| crystal | space group | system | theory | remark | result |
|---|---|---|---|---|---|
| ZnPt₆Mn | P4/mmm, tetragonal | - | LDA+SOC | - | DOS near E_F (about ±0.2 eV) 0.857 states/eV per atom; maximum site-projected spin moment 3.457 μ_B; largest single-atom μ_orb (magnitude) 0.032 μ_B |
| FeZnPb2O6 | R3 | -1.5% uniaxial strain along [0001] | vdW-DF-cx | - | DOS near E_F (about ±0.2 eV) 0.275 states/eV per atom; near-E_F spin polarization -25.45 %; maximum site-projected spin moment 3.669 μ_B |
| Mo₃Nb₂Ta | P2/m, monoclinic | -1.5% (001) biaxial strain, out-of-plane dimension fixed | rMS-RPBEl | - | DOS near E_F (about ±0.2 eV) 0.614 states/eV per atom |
| ordered Cs₀.₅Rb₁.₅MnSb₂ | Amm2, orthorhombic | - | TASK | doubtful | DOS near E_F (about ±0.2 eV) 0.452 states/eV per atom |
| NiNb₂As | P2₁/m, monoclinic | - | r²SCAN | - | DOS near E_F (about ±0.2 eV) 0.587 states/eV per atom; modulus of rigidity (Hill average) 94.37 GPa; modulus of elasticity (Hill average) 245.6 GPa; ν_H 0.301; isotropic aggregate V_P 6.201 km s⁻¹; S-wave velocity of the polycrystalline material 3.307 km s⁻¹ |
| NiLiNa₂H₆ | Fm3̄m, cubic | under 9 GPa | r²SCAN+rVV10 | - | DOS near E_F (about ±0.2 eV) 0.249 states/eV per atom |
| Ta₂PdGe₂ | C2/m, monoclinic | - | LDA | - | DOS near E_F (about ±0.2 eV) 0.244 states/eV per atom |
| Nb3ZnIn2 | P4/mmm | at 9 GPa | PBEsol | doubtful | DOS near E_F (about ±0.2 eV) 0.398 states/eV per atom |
| LuNiPb | P63mc | - | AM05 | - | DOS near E_F (about ±0.2 eV) 0.775 states/eV per atom |
| GaZnCo₄N₂ | P6̄m2, hexagonal | - | MS0 | - | DOS near E_F (about ±0.2 eV) 0.360 states/eV per atom |
| CrFe3S4 | P-43m | - | OFR2 | doubtful | DOS near E_F (about ±0.2 eV) 0.830 states/eV per atom; near-E_F spin polarization -90.84 %; maximum site-projected spin moment 2.839 μ_B |
| W2Ru5 | R-3m | +1.2% biaxial strain in the (0001) plane | r²SCAN+SOC | - | DOS near E_F (about ±0.2 eV) 1.098 states/eV per atom |
| Nb2Se3 | P21/m | +3.6% biaxial strain in the (100) plane, other dimensions held | r²SCAN+SOC | - | DOS near E_F (about ±0.2 eV) 0.514 states/eV per atom |
| MnMo₂ | I4/mmm, tetragonal | in the Nb₂Mn lattice | LDA | - | DOS near E_F (about ±0.2 eV) 1.372 states/eV per atom; Fermi-surface average of v_F 3.279 10⁵ m/s; near-E_F spin polarization 43.46 %; maximum site-projected spin moment 1.221 μ_B |
| ordered ScIn₀.₈Ga₀.₂ | P4/mmm, tetragonal | - | r²SCAN | - | DOS near E_F (about ±0.2 eV) 0.835 states/eV per atom |
| Cu₂Ge | P4/nmm, tetragonal | - | r²SCAN+rVV10 | - | DOS near E_F (about ±0.2 eV) 0.330 states/eV per atom |